First-principles data

1. LiMnO6Ta2 (#146): r2SCAN cell volume per atom 11.1 Å^3/atom
2. Ti4AlGeSi6 (P-1): r2SCAN net magnetization 0.00 Bohr magnetons per atom
3. aluminum phosphide (#61): r2SCAN+rVV10 formation energy per atom -0.68 eV atom⁻¹ [experimental value: AlP (cubic, F-43m): formation enthalpy = -164.4 kJ/mol (298 K)]
4. B2FeW (#26): r2SCAN (remark: the magnetic order is undecided) net magnetization 0.51 Bohr magnetons per atom